Task: estimate the r2SCAN meta-GGA result for WC (P-6m2) (WC-type structure, in biaxial tension in (11-20), equal strains in the plane, free along its normal).
Answer: ε_zz at ε_xx = ε_yy = 0.8% -0.4 %, ε_zz at ε_xx = ε_yy = 2% -1.0 %, ε_zz at ε_xx = ε_yy = 4% -1.8 %, ε_zz at ε_xx = ε_yy = 6% -2.5 %, ε_zz at ε_xx = ε_yy = 8% -3.1 % and ε_zz at ε_xx = ε_yy = 10% -3.6 %

Task: estimate the r2SCAN meta-GGA result for zirconium mononitride (ZrN) (#225) (shear plane (110), shear direction [001], remaining stresses zero).
Answer: strain normal to the shear plane at 1.4% shear strain 0.0 %, strain normal to the shear plane at 3.5% shear strain 0.0 %, strain normal to the shear plane at 7% shear strain -0.1 %, strain normal to the shear plane at 10.5% shear strain -0.1 %, strain normal to the shear plane at 14% shear strain -0.1 % and strain normal to the shear plane at 17.5% shear strain -0.3 %

Q: What does r2SCAN meta-GGA give for vanadium aluminium carbide (V₂AlC) (#194) (MAX phase, [1̄21̄0] shear in the (101̄0) plane with the other five stress components relaxed)?
A: The strain normal to the shear plane at 1.4% shear strain is 0.0 %, the strain normal to the shear plane at 3.5% shear strain is 0.1 %, the strain normal to the shear plane at 7% shear strain is 0.4 %, the strain normal to the shear plane at 10.5% shear strain is 0.9 %, the strain normal to the shear plane at 14% shear strain is 1.5 % and the strain normal to the shear plane at 17.5% shear strain is 2.4 %.

Q: What does r2SCAN meta-GGA give for titania (TiO₂) (#136) (rutile-type, (001)[010] shear, all other stress components relaxed)?
A: The strain normal to the shear plane at 1.4% shear strain is 0.0 %.

Q: What does r2SCAN meta-GGA give for tantalum trialuminide (TaAl₃) (#139) (D0₂₂, isotropic in-plane tension of (100), free to relax along the normal)?
A: The ε_zz at ε_xx = ε_yy = 0.8% is -0.5 %, the ε_zz at ε_xx = ε_yy = 2% is -1.2 %, the ε_zz at ε_xx = ε_yy = 4% is -2.5 %, the ε_zz at ε_xx = ε_yy = 6% is -3.8 % and the ε_zz at ε_xx = ε_yy = 8% is -5.4 %.